Computed values

NaHHf2O5 in Cm was studied in r2SCAN+D3(BJ), where its mass density equals 6.793 g/cm^3, its average distance from each atom to its closest neighbor equals 1.803 Å, its a-axis length equals 17.75 Å, its lattice parameter b equals 3.785 Å, its unit cell dimension c equals 3.378 Å and its β (conventional cell) equals 96.82 deg.

Within DFT-PBE, HfVO4 in I41md is found to have a mass density of 7.119 g/cm^3, an average distance from each atom to its closest neighbor of 1.951 Å, an a-axis length of 6.682 Å, a unit cell dimension c of 6.131 Å and an average of the 6 shortest interatomic distances from the V site of 1.963 Å.

Within HSE06@PBE, PbGeO2 in Cmc21 is found to have a calculated direct gap Eg,dir of 2.566 eV.

TiO2(B) in C2/m (uniaxially strained by -2% along [010]) was studied in Buckingham (force field), where its strain energy per atom equals 4.602 meV/atom and its applied uniaxial stress (σ > 0 for tension) equals -6.241 GPa.

Within PET-OMat-S (machine-learned potential), Ta3NbP4 in Pmm2 is found to have a Voigt–Reuss–Hill shear modulus of 123.9 GPa and an aggregate Young's modulus Y (VRH) of 307.0 GPa.

SnSiO4 in Cmmm (pressurized to 6 GPa) was studied in DFT-r2SCAN, where its orientationally averaged effective hole mass (harmonic average) equals 1.340 m₀.

Within DFT-PBEsol, alpha-Sn in Fd-3m (biaxially strained by +1.5% in the (001) plane) is found to have a calculated energy gap of 0.00 eV. Measurements on unstrained Sn (α (gray tin), Fd-3m) find a band gap of 0.0 eV (zero-gap).

Within BLYP, TaWSi4 in C2/m (+3% strain along [100], no Poisson relaxation) is found to have a DOS within ~0.2 eV of EF of 0.256 states/eV per atom.

Within PBE+D3(BJ), B2NP in C2/m is found to have an a-axis length of 14.28 Å, a lattice parameter b of 2.821 Å, a unit cell dimension c of 5.035 Å, a mass density of 2.305 g/cm^3, an average distance from each atom to its closest neighbor of 1.558 Å and a β (conventional cell) of 108.9 deg.

Pb2ZrTiO6 in I4mm (biaxially strained by -1.6% in the (001) plane) was studied in DFT-PBE, where its strain energy per atom equals 3.518 meV/atom and its mean in-plane stress σ∥ (positive = tensile) equals -1.944 GPa.

BiScSb2Te6 in R3m was studied in rev-vdW-DF2, where its orientationally averaged effective hole mass (harmonic average) equals 0.181 m₀.

SrHgF3 in R3c was studied in BLYP, where its calculated energy gap equals 0.00 eV.